Calculated properties

CdZn$_{2}$TeSe$_{2}$ (No. 9) by r²SCAN with spin-orbit coupling -> r²SCAN-calculated overall uniaxial share of spin polarisation at the valence band edge 81 %, spin splitting at the bottom of the conduction band with the r2SCAN meta-GGA 0.000 meV, linear-in-k spin-splitting parameter of the conduction band edge from r²SCAN 0.04 eV Å, relative weight of the Rashba component in the r2SCAN conduction-band-edge spin texture 0.00 %, valence-band-edge valley splitting calculated with r²SCAN 0.000 meV